DFT results

formula	case	functional	remark	result
gas-phase reaction BBr3(C2H4) → BBr3 + C2H4	-	r2SCAN-D4//PBE0-D3(BJ)	this method missed its lab check; a ligand is only loosely held	BDE at 298 K 5.5 kJ/mol
the gas-phase reaction AlCpCl2 → AlCpCl + Cl	-	PBE0-D3(BJ)	not checked against measurements	BDE at 298 K 462.0 kJ/mol; entropy of reaction, ΔS_rxn (T = 298 K, P = 1 bar) 136 J/(mol K)
gas-phase reaction Ru(Me-amd)2(CO)2 → Ru(Me-amd)2(CO) + CO	Me-amd: N,N'-dimethylacetamidinato	CCSD(T)//PBE0-D3(BJ)	-	BDE at 298 K 172.8 kJ/mol
gas-phase reaction ZnMe(OiPr) → Zn(OiPr) + Me	-	ωB97M-V//PBE0-D3(BJ)	this method missed its lab check	BDE at 298 K 318.8 kJ/mol; Gibbs free energy of reaction at 298 K and 1 bar 275 kJ/mol; Gibbs free energy of reaction at 500 K and 1 bar 244 kJ/mol; Gibbs free energy of reaction at 700 K and 1 bar 213 kJ/mol